Ti2GaC MAX phase [P63/mmc] | r²SCAN | elongation of the equilibrium shape: 1.17 | flatness of the equilibrium shape: 1 | share of the equilibrium shape on its main form of face: 42 % | mean surface energy of the equilibrium shape: 2.175 J/m² | formation energy of a 5 nm particle: -0.614 eV per atom | sphericity of the equilibrium shape: 0.93
BiMoO4 [P2/c] | r²SCAN | formation energy: -1.76 eV/atom
Ba2CdP2 [Cmc21] | r²SCAN | shear modulus: 24 GPa | Young's modulus: 61 GPa
Ta5B6 [Cmmm] | GGA-PBEsol | magnetic moment: 0.00 μB/atom